Computed values

| Crystal | System | Theory | Remark | Si-I distance in the transition state (breaking bond) [Å] | Magnitude of the transition state's imaginary frequency (rigid slab) [cm-1] | Net Bader charge on the adsorbate in the transition state [e] | Zero-point correction to the forward barrier [eV] |
|---|---|---|---|---|---|---|---|
| the reaction SiH2I2* → SiH2I* + I* on Ni/Si-terminated NiSi(111) precovered with 8.6 CO per nm² | 1.16 nm² cell | rev-vdW-DF2 | the layer rearranges into a higher form than its reference, and a lower one may exist | 2.81 | 221 | 0.09 | -0.03 |